Computed values

compound	case	method	remark	result
clean copper (111) surface	reaction C3H7O* → C3H6O + H* at a full inhibitor layer of isopropanol (bound by iPrOH → C3H7O* + ½ H2; 3.4 per nm²), 1.48 nm² cell	transition-state theory on r2SCAN+rVV10	this method missed its lab check on layers' densities and losses	log10 of the net rate per site in s⁻¹, ignoring competing reactions (150 °C) 1.7; log10 of the net rate per site in s⁻¹, ignoring competing reactions (250 °C) 4.0; log10 of the net rate per site in s⁻¹, ignoring competing reactions (350 °C) 5.6; log10 of the net rate per site in s⁻¹, ignoring competing reactions (450 °C) 6.7
clean ruthenium (0001) surface	reaction Ru(tmm)(CO)3 → Ru(tmm)(CO)2* + CO* (Ru(tmm)(CO)3 = tricarbonyl(trimethylenemethane)ruthenium) at a full inhibitor layer of (dimethylamino)dimethyl(octyl)silane (bound by SiMe2(nOct)(NMe2) → SiC12H28N* + ½ H2; 1.9 per nm²), 1.57 nm² cell, gas at 10 Pa	transition-state theory on rev-vdW-DF2//r2SCAN+rVV10	not checked against measurements; from a constrained structure, not a true saddle; the rate leaves out the wait in a deeper state, so may be far too fast; the top may be a constrained point on the way into the layer; with estimated vibrations	log10 of the net rate per site in s⁻¹, ignoring competing reactions (150 °C) 0.0; log10 of the net rate per site in s⁻¹, ignoring competing reactions (250 °C) -0.3; log10 of the net rate per site in s⁻¹, ignoring competing reactions (350 °C) -0.5